Calculated properties

## cubic RuAl(100)/orthorhombic Sb₂Se₃(100) stack
r²SCAN+rVV10 with HSE06 band edges results
remark: this method failed a lab check: a barrier's change between two metals on one substrate
n-type barrier height: 0.363 eV
p-type barrier height: 0.978 eV